{"formula": "orthorhombic Sr2AgHg", "sg": "Amm2, no. 38", "xc": "r²SCAN", "unscreened plasma energy of free electrons [eV]": 3.80, "least unscreened plasma energy over polarisations [eV]": 3.35, "lowest plasmon [eV]": 4.01, "width of clear window above plasmon [eV]": 0.00, "plasmonic quality −ε1/ε2 at 633 nm": 1.3, "sunlight absorbed by an opaque piece [%]": 31}
{"formula": "hexagonal SmPdTl", "sg": "P-62m, no. 189", "xc": "r²SCAN", "unscreened plasma energy of free electrons [eV]": 3.42, "least unscreened plasma energy over polarisations [eV]": 2.76, "lowest plasmon [eV]": 11.31, "sunlight absorbed by an opaque piece [%]": 45, "daylight through a 10 nm film [%]": 26, "width of hyperbolic range [eV]": 0.00}
{"formula": "monoclinic Sc8C2N3", "sg": "C2/m, no. 12", "xc": "r²SCAN", "unscreened plasma energy of free electrons [eV]": 2.23, "least unscreened plasma energy over polarisations [eV]": 1.63, "lowest plasmon [eV]": 12.80, "sunlight absorbed by an opaque piece [%]": 63, "daylight through a 10 nm film [%]": 40, "width of hyperbolic range [eV]": 0.00}
{"formula": "Ca2Zn6Si3", "sg": "P-62m", "xc": "r²SCAN", "unscreened plasma energy of free electrons [eV]": 3.14, "least unscreened plasma energy over polarisations [eV]": 2.27, "lowest plasmon [eV]": 13.63, "interband onset [eV]": 0.38, "sunlight absorbed by an opaque piece [%]": 51, "daylight through a 10 nm film [%]": 18}